Simulation summary

crystal	space group	case	functional	result
Al2IrLa	R3m	(11-20) slab, 4.4 Å slab	vdW-DF3-opt2	density of states within about 0.2 eV of the Fermi level 0.800 states/eV per atom
Nb2S7Se3Sn3	Cm	2D slab, thickness of 2 layers	SG4	electron affinity 5.4 eV
N4NbTa2V	P-6m2	(11-20) slab, 5.8 Å slab	r²SCAN+rVV10	magnetic moment 0.1 μB/atom
Zr6C3N2	C2/m	-	r²SCAN+D3(BJ)	volume 14 Å³/atom
Al4As4GaSb	I-4m2	(100) slab, 4.1 Å slab	HSE06	electron affinity 3.4 eV
A15 IrTi3	-	-	r²SCAN+SOC	density of states within about 0.4 eV of the Fermi level 1.219 states/eV per atom
GaInSTe	R3m	2D slab, 1 layer thick	optB88-vdW	hole mass (harmonic mean over directions) 0.201 m_e
Ta3W13	Amm2	Hf substituting for Ta (next to 2 Ta and 6 W), 1 in 6	r²SCAN+SOC	density of states within about 0.4 eV of the Fermi level 0.358 states/eV per atom